Simulation summary

Ba₄Nb₁₃O₂₂Rb (space group P4/nmm) by r2SCAN meta-GGA => V/N 13.8 A^3/atom
CsH₂RbSSe (space group P2₁) by r2SCAN+rVV10 => V/N 28.8 A^3/atom
Li3Mg2NbO6 (space group Fddd) by HSE06 hybrid DFT => V/N 9.3 A^3/atom
Al₂N₇Ti₈ (space group R-3m) by r2SCAN meta-GGA => V/N 10.8 A^3/atom